ωB97M-V//ωB97X-D3(BJ) run on gas-phase adduct of RhCl(CO) with HF preceding oxidative addition to form RhHClF(CO), S = 1 (remark: not checked against measurements) finished: ΔH(298 K) relative to separated reactants = -47.1 kJ mol⁻¹
r2SCAN-D4//ωB97X-D3(BJ) run on exit-channel complex of the gas-phase RhF₆ + In(CH₃)₃ → Rh(CH₃)F₅ + In(CH₃)₂F ligand exchange, 2S + 1 = 4 (remark: not checked against measurements) finished: ΔH(298 K) relative to separated reactants = -402.0 kJ mol⁻¹
PBE0-D3(BJ)//ωB97X-D3(BJ) run on product complex of the gas-phase protolysis MoHCp(CO)3 + CH3OH → MoH(CH3O)(CO)3 + CpH, 2S+1 = 1 (remark: not checked against measurements) finished: ΔH(298 K) relative to separated reactants = 160.9 kJ mol⁻¹
r2SCAN-D4//ωB97X-D3(BJ) run on product complex of the gas-phase protolysis Nb(N(CH₃)₂)5 + HCl → Nb(N(CH₃)₂)4Cl + HN(CH₃)₂, 2S+1 = 1 (remark: not checked against measurements) finished: ΔH(298 K) relative to separated reactants = -142.1 kJ mol⁻¹
PBE0-D3(BJ)//ωB97X-D3(BJ) run on reactant complex of the gas-phase abstraction Ru(PhEt)(chd) + F → Ru(cyclo[CH2CHCHCHCHCH])(PhEt) + HF, doublet; PhEt: ethylbenzene, chd: 1,3-cyclohexadiene (remark: not checked against measurements) finished: ΔH(298 K) relative to separated reactants = -232.7 kJ mol⁻¹
PBE0-D3(BJ)//ωB97X-D3(BJ) run on encounter complex for gas-phase conversion of ZrCl₄ and In(CH₃)₃ into Zr(CH₃)Cl₃ and In(CH₃)₂Cl by ligand exchange, 2S+1 = 1 (remark: not checked against measurements) finished: ΔH(298 K) relative to separated reactants = -31.0 kJ mol⁻¹
r2SCAN-D4//ωB97X-D3(BJ) run on the reactant complex of the gas-phase abstraction V(N(CH3)2)4 + H → V(CH3NCH2)(N(CH3)2)3 + H2, triplet (remark: not checked against measurements) finished: ΔH(298 K) relative to separated reactants = -2.8 kJ mol⁻¹
PW6B95-D3(BJ)//ωB97X-D3(BJ) run on gas-phase RhCl₃ + Si₂Cl₆ silylation product complex before separation into Rh(SiCl₃)Cl₂ and SiCl₄, 2S+1 = 1 (remark: not checked against measurements; a ground state's spin is unsure) finished: ΔH(298 K) relative to separated reactants = -253.8 kJ mol⁻¹
r2SCAN-D4//ωB97X-D3(BJ) run on gas-phase RhCl₃ + SiHCl₃ silylation product complex before separation into Rh(SiCl₃)Cl₂ and HCl, 2S+1 = 1 (remark: not checked against measurements; a ground state's spin is unsure) finished: ΔH(298 K) relative to separated reactants = -146.2 kJ mol⁻¹
ωB97M-V//ωB97X-D3(BJ) run on intermediate in the gas-phase exchange of ligands between IrF₆ and In(CH₃)₃ to give Ir(CH₃)F₅ and In(CH₃)₂F, multiplicity 4, sole reacting bonds old Ir-F and new In-F (remark: not checked against measurements; strong spin-orbit coupling is left out) finished: ΔH(298 K) relative to separated reactants = -220.7 kJ mol⁻¹
ωB97M-V//ωB97X-D3(BJ) run on reactant complex of the gas-phase abstraction Ru(acac)3 + OH → Ru(CH3C(O)CHC(CH2)O)(acac)2 + H2O, triplet; acac: acetylacetonate (remark: not checked against measurements) finished: ΔH(298 K) relative to separated reactants = -40.4 kJ mol⁻¹
PBE0-D3(BJ)//ωB97X-D3(BJ) run on intermediate complex on the reactant side of the transition state for the gas-phase insertion WCl₅ + GeH₂ → W(GeH₂Cl)Cl₄, S = 1/2 (remark: not checked against measurements; strong spin-orbit coupling is left out) finished: ΔH(298 K) relative to separated reactants = -122.8 kJ mol⁻¹
PBE0-D3(BJ)//ωB97X-D3(BJ) run on gas-phase adduct of Rh(CH₂CHCH₂)(CO) with HF preceding oxidative addition to form RhH(CH₂CHCH₂)F(CO), 2S+1 = 1 (remark: not checked against measurements) finished: ΔH(298 K) relative to separated reactants = -28.1 kJ mol⁻¹
ωB97M-V//ωB97X-D3(BJ) run on reactant complex (RC) of the protolysis RhF₆(g) + HCOOH(g) → Rh(HCOO)F₅(g) + HF(g), 2S + 1 = 4 (remark: not checked against measurements) finished: ΔH(298 K) relative to separated reactants = -100.5 kJ mol⁻¹
ωB97M-V//ωB97X-D3(BJ) run on the reactant complex of the gas-phase protolysis Hf(OH)I3 + H2O → Hf(OH)2I2 + HI, singlet (remark: not checked against measurements) finished: ΔH(298 K) relative to separated reactants = -68.5 kJ mol⁻¹
PBE0-D3(BJ)//ωB97X-D3(BJ) run on gas-phase adduct of Mo(CH₂CHCHCH₂)₂ with Si₂H₆ preceding oxidative addition to form Mo(CH₂CHCHCH₂)₂(SiH₃)₂, S = 1 (remark: not checked against measurements) finished: ΔH(298 K) relative to separated reactants = -55.1 kJ mol⁻¹